Within DFT (PBEsol), NbCoPd4 (space group Amm2) is found to have a mean atomic volume of 14.2 Å^3/atom. Within r2SCAN meta-GGA, Y2ReFe3 (space group R-3m, rhombohedral) is found to have a mean atomic volume of 17.1 Å^3/atom.